DFT results

Formula & Symmetry & Functional & Bulk modulus B_0 [GPa] \\
\hline
Y3GaN & Pm-3m & GGA-PBEsol & 96 \\